DFT results

1. near-interface N dangling bond back-bonded to two Si for Si3N4 on polar GaN faces, 2.4 Å into the amorphous Si3N4 from interface 2, the N face, (000-1), of GaN against Si3N4, total charge 0, reaction: N-H + H′2 → N-H′ + HH′: HSE06 hybrid DFT (remark: one path at one site in one model; an end point may not be fully relaxed; the path dips below its start; not checked against measurements) reaction energy (final less initial state) 0.00 eV
2. regular Zn-O bonding site near the all-amorphous interface of HfO2 on InGaZn4O7, 0.2 Å into the amorphous HfO2 from interface 1, total charge 0, reaction: among the atoms of Zn-O + HF, a step that breaks Zn-O, Zn-O, Hf-O, Hf-F, Hf-O, Hf-O, Hf-F, Hf-O and O-H and forms Ga-O, Hf-O, Hf-O, Hf-O, Hf-F, Hf-F and O-H: RPBE (remark: one path at one site in one model; not checked against measurements) reaction energy (final less initial state) 0.77 eV
3. O dangling bond (backed by one Si) near the interface of SiO2 on Si0.75Ge0.25(001) strained to Si, 5.3 Å into the amorphous SiO2 from interface 1, total charge 0, reaction: O-H + H′2 → O-H′ + HH′: r2SCAN+rVV10 (remark: one path at one site in one model; the reactants have a lower arrangement; the products have a lower arrangement; the same calculation in HSE06 missed its lab check) reaction energy (final less initial state) -0.07 eV
4. regular Hf-O bonding site near the all-amorphous interface of HfO2 on InGa3Zn2O8, 3.0 Å into the amorphous HfO2 from interface 1, total charge 0, reaction: Hf-O + H2 → Hf-H + H-O: r2SCAN+rVV10 (remark: one path at one site in one model; the reactants have a lower arrangement; the products have a lower arrangement; not checked against measurements) reaction energy (final less initial state) 0.15 eV
5. an As dangling bond (backed by one As, one Ga and one In) near the interface of Al2O3 on As-terminated In0.5Ga0.5As(001), 1.3 Å into the In0.5Ga0.5As from interface 1, the upper As-terminated (001) face of In0.5Ga0.5As against Al2O3, total charge 0, reaction: As-H + HF → As-F + H2: r2SCAN+rVV10 (remark: one path at one site in one model; an end point may not be fully relaxed; the path dips below its start; not checked against measurements) reaction energy (final less initial state) 0.24 eV
6. a regular Si-O bond near the interface of amorphous SiO2 on amorphous InGaZnO4, 0.1 Å into the amorphous InGaZnO4 from interface 2, total charge 0, reaction: Si-O + H2 → Si-H + H-O: r2SCAN meta-GGA (remark: one path at one site in one model; an end point may not be fully relaxed; the path dips below its start; the path dips below its end; the products have a lower arrangement; not checked against measurements) reaction energy (final less initial state) 1.29 eV
7. a C dangling bond (backed by three Si, a C adatom over a second-layer C) near the interface of nitrided SiO2 on the polar faces of 4H-SiC, 0.5 Å into the amorphous SiO2 from interface 1, the Si face, (0001), of 4H-SiC against nitrided SiO2, total charge +1, reaction: C-H + H in a bond of the channel → bare C + H2: HISS (remark: one path at one site in one model; the bonds that change differ from those named; an end point may not be fully relaxed; the path dips below its end; the same calculation in HSE06 missed its lab check) reaction energy (final less initial state) 0.05 eV
8. oxygen vacancy near the a-HfO2/a-In3GaZn2O8 interface, 0.0 Å into the amorphous HfO2 from interface 2, total charge +1, reaction: H in the O vacancy → the vacancy + H on a nearby anion: HSE06 hybrid DFT (remark: one path at one site in one model; the reactants have a lower arrangement; the products have a lower arrangement; not checked against measurements) reaction energy (final less initial state) 1.13 eV
9. an N vacancy near the interface of Si3N4 on Si(001), 2.1 Å into the amorphous Si3N4 from interface 1, total charge +1, reaction: among the atoms of the N vacancy + H2, a step that breaks Si-Si and H-H and forms Si-H and Si-H: HSE06 hybrid DFT (remark: one path at one site in one model; not checked against measurements) reaction energy (final less initial state) -1.23 eV
10. a regular In-O bond near the interface of amorphous Al2O3 on amorphous InGaZn4O7, 2.0 Å into the amorphous InGaZn4O7 from interface 2, total charge 0, reaction: In-O + H2O → In-OH + H-O: r2SCAN+rVV10 (remark: one path at one site in one model; not checked against measurements) reaction energy (final less initial state) 0.20 eV
11. oxygen vacancy near the a-Al2O3/a-InGaZnO4 interface, 0.2 Å into the amorphous InGaZnO4 from interface 1, total charge 0, reaction: the O vacancy + H2 → 2 H on its cations: HISS (remark: one path at one site in one model; not checked against measurements) reaction energy (final less initial state) 0.39 eV
12. Si_3≡Si• defect near the interface of the HfO2/SiO2/Si(001) stack, 0.6 Å into the Si from interface 4, the lower (001) face of Si against SiO2, total charge 0, reaction: Si• + H2 → Si-H + H: HISS (remark: one path at one site in one model; the released atom ends up bonded, not free; an end point may not be fully relaxed; the path dips below its end; the same calculation in HSE06 missed its lab check) reaction energy (final less initial state) 0.40 eV
13. N dangling bond (backed by three Ga) near the interface of SiO$_{2}$ on the polar faces of GaN, 0.8 Å into the GaN from interface 2, the N face, (000-1), of GaN against SiO2, total charge 0, reaction: N• + H2 → N-H + H: HSE06 hybrid DFT (remark: one path at one site in one model; not checked against measurements) reaction energy (final less initial state) -0.46 eV
14. a regular Ga-O bond near the interface of amorphous Al2O3 on β-Ga2O3(-201), 1.8 Å into the β-Ga2O3 from interface 1, total charge 0, reaction: Ga-O + H2 → Ga-H + H-O: HSE06 hybrid DFT (remark: one path at one site in one model; the reactants have a lower arrangement; the products have a lower arrangement; not checked against measurements) reaction energy (final less initial state) 0.91 eV
15. a regular Al-O bond near the interface of Al2O3 on GaN(0001), 1.6 Å into the amorphous Al2O3 from interface 1, the Ga face, (0001), of GaN against Al2O3, total charge 0, reaction: Al-O + H2O → Al-OH + H-O: r2SCAN meta-GGA (remark: one path at one site in one model; the bonds that change differ from those named; not checked against measurements) reaction energy (final less initial state) 0.52 eV
16. regular Ge-O bond near the interface of GeO2 on Ge(001), 1.4 Å into the amorphous GeO2 from interface 1, total charge 0, reaction: Ge-O + HF → Ge-F + H-O: r2SCAN meta-GGA (remark: one path at one site in one model; may include a change elsewhere in the stack; the bonds that change differ from those named; the reactants have a lower arrangement; not checked against measurements) reaction energy (final less initial state) -0.10 eV
17. Si DB backed by three Si atoms near the Si(001)/SiO2 interface, 0.7 Å into the Si from interface 2, total charge 0, reaction: Si• + H2 → Si-H + H: HSE06 hybrid DFT (remark: one path at one site in one model; the released atom ends up bonded, not free; an end point may not be fully relaxed; the path dips below its end; this method missed its lab check) reaction energy (final less initial state) 0.12 eV
18. oxygen vacancy near the a-HfO2/a-SiO2 interface, 2.0 Å into the amorphous HfO2 from interface 1, total charge 0, reaction: among the atoms of the O vacancy + H2, a step that breaks Hf-H, Hf-O, Hf-H, Hf-O, Hf-O and Hf-H and forms Hf-O, Hf-H, Hf-O, Hf-O, Hf-O, Hf-O, Hf-H, Hf-H and O-Si: r2SCAN meta-GGA (remark: one path at one site in one model; may include a change elsewhere in the stack; the start was held apart, and is no minimum; the start differs between HSE06 and r2SCAN; not checked against measurements) reaction energy (final less initial state) -1.16 eV
19. oxygen vacancy near the a-Al2O3/a-In3GaZn2O8 interface, 0.6 Å into the amorphous In3GaZn2O8 from interface 2, total charge +2, reaction: H in the O vacancy + H on a nearby anion → the vacancy + H2: r2SCAN meta-GGA (remark: one path at one site in one model; the end was held apart, and is no minimum; the reactants have a lower arrangement; not checked against measurements) reaction energy (final less initial state) 1.03 eV
20. a Si dangling bond (backed by three Si) near the interface of Al2O3 on Si(001), 0.9 Å into the Si from interface 1, the upper (001) face of Si against Al2O3, total charge 0, reaction: Si• + HF → Si-F + H: r2SCAN meta-GGA (remark: one path at one site in one model; the start was held apart, and is no minimum; the released atom ends up bonded, not free; the path dips below its start; not checked against measurements) reaction energy (final less initial state) 0.08 eV
21. regular Al-O bonding site near the all-amorphous interface of Al2O3 on InGa3Zn2O8, 0.1 Å into the amorphous InGa3Zn2O8 from interface 1, total charge 0, reaction: among the atoms of Al-O + H2, a step that breaks In-O and H-H and forms In-H, Zn-O and O-H: r2SCAN meta-GGA (remark: one path at one site in one model; not checked against measurements) reaction energy (final less initial state) 0.92 eV
22. dangling bond on an N atom bonded to two Ga and one Al, near Si3N4/polar-Al0.25Ga0.75N interfaces, 1.0 Å into the Al0.25Ga0.75N from interface 2, the N face, (000-1), of Al0.25Ga0.75N against Si3N4, total charge 0, reaction: N• + H2 → N-H + H: LC-ωPBE (remark: one path at one site in one model; the dangling bond's spin starts on another atom; the bonds that change differ from those named; the released atom ends up bonded, not free; an end point may not be fully relaxed; the path dips below its start; the path dips below its end; not checked against measurements) reaction energy (final less initial state) -0.49 eV
23. Si DB with N_2O backbonding near the Si2N2O/Si(001) interface, 3.5 Å into the amorphous Si2N2O from interface 1, total charge 0, reaction: Si• + HCl → Si-Cl + H: r2SCAN meta-GGA (remark: one path at one site in one model; an end point may not be fully relaxed; the path dips below its start; the products have a lower arrangement; not checked against measurements) reaction energy (final less initial state) 0.10 eV
24. Si DB backed by three Si atoms near the Si(001)/HfO2 interface, 0.6 Å into the Si from interface 1, the upper (001) face of Si against HfO2, total charge 0, reaction: among the atoms of Si• + HF, a step that breaks Si-Si, Hf-F and O-H and forms Si-F, Si-H and O-Hf: r2SCAN meta-GGA (remark: one path at one site in one model; an end point may not be fully relaxed; the path dips below its end; not checked against measurements) reaction energy (final less initial state) -0.11 eV
25. dangling bond on an As atom back-bonded to two Ga atoms close to the As-terminated GaAs(001)/Al2O3 interface, 0.7 Å into the GaAs from interface 1, the upper As-terminated (001) face of GaAs against Al2O3, total charge +1, reaction: As-H + H in a bond of the channel → bare As + H2: HISS (remark: one path at one site in one model; the bonds that change differ from those named; an end point may not be fully relaxed; the path dips below its start; the reactants have a lower arrangement; not checked against measurements) reaction energy (final less initial state) -0.76 eV
26. Si4O5N2/Si(001), Si dangling bond (backed by three Si, a centre of the Pb family) near the interface, 0.9 Å into the Si from interface 1, total charge 0, reaction: Si• + HF → Si-F + H: r2SCAN meta-GGA (remark: one path at one site in one model; the released atom ends up bonded, not free; not checked against measurements) reaction energy (final less initial state) -0.65 eV
27. near-interface N dangling bond back-bonded to three Ga atoms in Al2SiO5/GaN(0001), 1.1 Å into the GaN from interface 2, the N face, (000-1), of GaN against Al2SiO5, total charge +1, reaction: among the atoms of N-H + H on an anion, a step that breaks N-H, Al-O, O-H, O-Al, Al-O and Al-O and forms N-H, Al-O, O-Al, Al-O, O-Al and O-H: HISS (remark: one path at one site in one model; an end point may not be fully relaxed; the path dips below its start; not checked against measurements) reaction energy (final less initial state) -2.06 eV